We ran DFT (r2SCAN) on La3HgO2 (P-3m1) and found that its cell volume per atom is 21.9 Å³/atom. When the (10-11) surface of Y2Ti2Co15 (R-3m) is calculated with DFT (r2SCAN), the work function Φ is 3.74 eV. We ran DFT (r2SCAN) on the HfNbC<sub>2</sub>(10-14) surface (No. 166) and found that its r²SCAN adsorption energy of CO is -0.796 eV. We ran DFT (r2SCAN) on Sr32V7WN32 (P1) and found that its max. atomic moment is 0.03 μ_B and its J<sub>s</sub> is 0.01 T. When the LuAl<sub>3</sub>C<sub>3</sub>(11-20) surface (No. 194) is calculated with the study of adsorption in HSE06+D4 (starting from r2SCAN's structures), the H* adsorption energy ΔE<sub>ads</sub> (hybrid DFT, HSE06+D4) is -1.12 eV. We ran hybrid DFT (HSE06) on γ-Ca<sub>2</sub>SiO<sub>4</sub> and found that its minimum direct CB1–CB2 splitting near the CBM (HSE06, up to 5 eV) is 0.94 eV. When Zr<sub>3</sub>SiO<sub>8</sub> (No. 121) is calculated with PBE0, the cell volume per atom is 10.6 Å³/atom. We ran DFT (r2SCAN) on TaPd<sub>6</sub>Cu<sub>5</sub> (No. 65) and found that its formation energy per atom is -0.24 eV atom⁻¹. When a dilute S solute in rock-salt TiC (Fm-3m) is calculated with DFT (r2SCAN), the enthalpy of solution of S substituting for C is -1.48 eV, the heat of solution of sulfur on the carbon sublattice at the solubility limit is 1.25 eV and the S_C defect relaxation volume ΔV<sub>rel</sub> is 9.4 Å^3. When Sr<sub>3</sub>Cu<sub>2</sub>Sc<sub>2</sub>O<sub>5</sub>S<sub>2</sub> (No. 139) is calculated with DD-r2SCANH with spin-orbit coupling, the DD-r2SCANH minimum direct gap minus fundamental gap is 0.00 eV. We ran DFT (r2SCAN) on V<sub>13</sub>Mo<sub>26</sub>C<sub>26</sub>Cl (No. 148) (no spin) and found that its cell volume per atom is 11.1 Å³/atom. When ScTaO4 (C2/m) is calculated with DFT (r2SCAN), the magnetic moment is 0.00 μ_B/atom. When Pd<sub>4</sub>Au<sub>5</sub> (No. 139) is calculated with DFT (r2SCAN), the shear modulus of elasticity is 41 GPa and the Young's modulus is 113 GPa. When SrHf(BO<sub>3</sub>)<sub>2</sub> (No. 148) is calculated with DFT (r2SCAN), the magnetic moment is 0.00 μ_B/atom. We ran DFT (r2SCAN) on Zn<sub>4</sub>CoSn<sub>3</sub>P<sub>16</sub>O<sub>48</sub> (No. 1) and found that its density is 3.44 g/cm3, its energy relative to competing phases is 68 meV per atom and its cohesive energy is 5.05 eV atom⁻¹. When X1-Gd<sub>2</sub>SiO<sub>5</sub> is calculated with DFT (r2SCAN), the formation energy per atom is -3.57 eV atom⁻¹.